Computed values

crystal  space group  system  method  remark  result
tetragonal MgCdZn2Te4  #82  -  HSE  -  calculated widest gap near the Fermi level 2.247 eV; calculated gap between filled and empty levels 2.247 eV
orthorhombic ZrMoN2(010) surface  #62  7.6 Å thin film  r²SCAN  -  surface energy 2.41 J/m²
orthorhombic Cu6InSi  #25  neutral Si_Cu center (site 4 of 4), 32-atom simulation cell  r²SCAN  -  mean outward shift of the defect site's first shell of neighbours 0.051 Å; largest shift of a host atom 0.349 Å
ZrSe2Cl2  -  F substituting for Cl in a sheet, 25% F  DFT-LDA  doubtful  ionization potential 5.98 eV
hexagonal Ti2Al(10-10) surface  #194  3.9 Å thin film  r²SCAN  -  work function 3.98 eV
La2Y2O  P4/mmm  neutral Y-on-La antisite, 30-atom cell, from the pure elements  HSE  doubtful: it includes the strain energy of another functional's geometry  formation energy 0.28 eV
BaCaCuAl  R3m  neutral Ca-on-Ba antisite, 28-atom cell, from the pure elements  HSE  doubtful: it includes the strain energy of another functional's geometry  formation energy -0.16 eV
monoclinic ZrMoHfTaC2N2  #12  -  r²SCAN  -  formation energy -1.08 eV per atom
RbKCl2  Fm-3m  -  r²SCAN  -  lattice constant a 7.715 Å
Mg2CdZnO4  P4/mmm  -  B1WC  -  calculated widest gap near the Fermi level 1.946 eV; calculated gap between filled and empty levels 1.946 eV
rhombohedral Sr3ScCrO6  #167  Ba_Sr center, 16.7% Ba doping  PBEsol+U  not the ground state  calculated widest gap near the Fermi level 2.710 eV; calculated gap between filled and empty levels 2.710 eV
triclinic Cu2ZnGeTeSe3  #1  -  r²SCAN  -  energy of mixing from Cu2ZnGeTe4 and Cu2ZnGeSe4 in the I-4 structure 12.83 meV/atom
tetragonal Zr4PtGa  #97  Ta_Zr center, 1 in every 16 substituted  rev-vdW-DF2  doubtful: it includes the strain energy of another functional's geometry  substitution energy 0.69 eV
tetragonal titanium orthosilicate (TiSiO4)  #113  -  HSE  -  lattice constant a 4.362 Å; lattice constant c 5.667 Å; density 4.311 g/cm³; mean distance to the nearest neighbour 1.796 Å; shortest distance between two atoms 1.762 Å
orthorhombic TiNb2Ge6(001) surface  #21  13.5 Å thin film  GGA-PBEsol  -  work function 4.20 eV
hexagonal Fe3Al2Si  #194  -  OFR2  -  density of states within about 0.4 eV of the Fermi level 0.479 states/eV per atom; spin polarisation near the Fermi level -43.18 %; largest spin moment on one atom 1.579 μB
La3ZnAl3Si2  P-62m  (10-10) surface, 18.7 Å film  DFT-LDA  -  work function 2.69 eV
monoclinic Ga2AlP3(010) surface  #9  5.8 Å thin film  r²SCAN  -  surface energy 1.05 J/m²
tetragonal Ag7Cu3(110) surface  #123  6.0 Å thin film  GGA-PBEsol  doubtful  density of states within about 0.2 eV of the Fermi level 0.252 states/eV per atom
tetragonal MgHg2Zn2Se5(100) surface  #119  4.2 Å thin film  HISS  -  ionization potential 6.39 eV
rhombohedral Nb6Cu7(10-11) surface  #166  12.6 Å thin film  GGA-PBEsol  -  surface energy 2.42 J/m²
HgGeSe  Pmn21  (100) surface, 9.7 Å film  PBEsol+D3(BJ)  doubtful: it includes the strain energy of another functional's geometry  surface energy 0.51 J/m²
tetragonal K5AuO2Te  #123  -  PBEsol+D3(BJ)  -  calculated band gap 1.37 eV
orthorhombic BiInS3  #62  -  r²SCAN+SOC  -  formation energy -0.56 eV per atom